Compound & Space group & Method & Remark & Result \\
\hline
Cd3SeS2 & Cc & Boltzmann equation in r²SCAN & - & lattice thermal conductivity anisotropy κ_max/κ_min at 300 K (r2SCAN) 1.16; κ_lat along the lowest-conductivity axis (T = 300 K, r²SCAN) 6.61 W/m-K; mean fractional phonon linewidth ⟨Γ/ω⟩ at T = 300 K from r²SCAN 1.9 %; κl,avg (300 K, phonon BTE, r2SCAN) 7.14 W/m-K \\
Cu2 Hg1 S3 Se1 Sn1 & Cm, #8 & Boltzmann equation in r²SCAN & without scattering by electrons & lattice thermal conductivity anisotropy κ_max/κ_min at 300 K (r2SCAN) 1.41; κ_lat along the lowest-conductivity axis (T = 300 K, r²SCAN) 1.40 W/m-K; κl,avg (300 K, phonon BTE, r2SCAN) 1.77 W/m-K \\